DFT results

Calculations on O<sub>12</sub>P<sub>3</sub>TaTi (R3c, no. 161) (at 300 K) with DFT-r2SCAN yield a lattice thermal conductivity of 1.5 W/(m K), an isotopically pure lattice thermal conductivity of 1.5 W/(m K), a lattice thermal conductivity in 100 nm grains of 1.5 W/(m K), a lattice thermal diffusivity of 0.79 mm²/s and a heat capacity weighted anharmonic linewidth percent of frequency of 3.8.
Calculations on CuMnInSe3 (Cm) with r2SCAN+rVV10 yield a rms displacement at 298 K (In, a) of 0.119 Å, a rms displacement at 298 K (In, b) of 0.118 Å, a rms displacement at 298 K (In, c) of 0.122 Å, a rms displacement at 298 K (Se, a) of 0.114 Å, a rms displacement at 298 K (Se, b) of 0.118 Å and a rms displacement at 298 K (Se, c) of 0.114 Å.
Calculations on the 197Au Mössbauer spectrum of Cu15AuZn4 (P4/mmm) with DFT-r2SCAN yield a quadrupole splitting (Au) of -0.07 mm/s.
Calculations on AlPdPt<sub>2</sub>Zn<sub>2</sub>Zr<sub>3</sub> (Amm2, no. 38) with DFT-r2SCAN yield a field gradient Vzz (Pt) of 38.7 ×10²¹ V/m² and a field gradient's asymmetry (Pt) of 0.10.
Calculations on a substitutional Cl impurity at the O site (ClO) in triclinic tungstic oxide (site 2i at 0.22 0.03 1.01, in the growth that favours it most) with r2SCAN with HSE06 band edges (remark: further charges may be stable) yield a formation energy with Fermi level in mid gap of -0.31 eV.
With r2SCAN+rVV10 with HSE06 band edges, we obtain for a substitutional W impurity at the As site (WAs) in AsCuO<sub>4</sub> (C2/m, no. 12) (in equilibrium with the phases into which the crystal would decompose) a formation energy with Fermi level at valence band top (charge +1) of -0.04 eV and a formation energy with Fermi level at valence band top (charge 0) of 1.33 eV.
Calculations on Ga<sub>2</sub>O<sub>5</sub>Zn<sub>2</sub> (R3m, no. 160) with r2SCAN + spin-orbit coupling yield a undoped conductivity over relaxation time (a, 900 K) of 0.00030 ×10¹⁸ per Ω m s and a undoped conductivity over relaxation time (c, 900 K) of 0.00025 ×10¹⁸ per Ω m s.
Calculations on CsS<sub>8</sub>V<sub>4</sub> (C2, no. 5) with DFT-r2SCAN yield a field gradient Vzz (Cs) of -9.63 ×10²¹ V/m², a field gradient's asymmetry (Cs) of 0.00, a quadrupole coupling size (Cs) of 0.799 MHz and a highest NQR line (Cs) of 0.171 MHz.
Calculations on Cr3Si-type PtTa<sub>3</sub> with DFT-r2SCAN yield a colour CIELAB (b*) of -3.
Calculations on AgCa<sub>8</sub>Pt<sub>2</sub> (Cm, no. 8) with DFT-r2SCAN yield an elastic constant (C46) of -0.8 GPa.
With r2SCAN+rVV10 shifted to the HSE06 gap, we obtain for GeS<sub>2</sub>Sr (C2/m, no. 12) an onset of direct absorption at 10 per μm of 1.33 eV and a direct absorption at 589 nm of 7.3 per μm.
Calculations on Sr5P3 (P63/mcm) with r2SCAN+rVV10 yield a formation energy of -1.2 eV per atom.